DFT results

At the r2SCAN on HSE06 geometries level, Au on Si's site next to Se on Si's site in diamond cubic Si (Fd-3m) (charge +1, spin 1, about C3v symmetry, nucleus: Se with 3 Si at 2.42 to 2.43 Å and 1 Au at 2.74 Å, part of the defect, 2.74 Å from the atom with the most spin) (remark: the ground state is unsure; the isotropic part lacks core polarization; in a test radical the isotropic part was over 25% off the all-electron value) shows an isotropic part of the ⁷⁷Se hyperfine interaction of -6.68 MHz and an axial part b of the ⁷⁷Se hyperfine interaction (A∥ = a_iso + 2b) of -2.06 MHz.
At the r2SCAN on HSE06 geometries level, a Se atom occupying an O lattice site in monoclinic ZrO2 (charge +1, spin 1/2, on the O site with 3 Zr at a mean 2.09 Å, about C1 symmetry, nucleus: Se with 2 O at 2.42 to 2.58 Å and 4 Zr at 2.52 to 2.95 Å, part of the defect and with the most spin) (remark: this charge is never the stable one; the isotropic part lacks core polarization; in a test radical the isotropic part was over 25% off the all-electron value) shows an isotropic part of the ⁷⁷Se hyperfine interaction of 55.4 MHz and an axial part b of the ⁷⁷Se hyperfine interaction (A∥ = a_iso + 2b) of 307 MHz.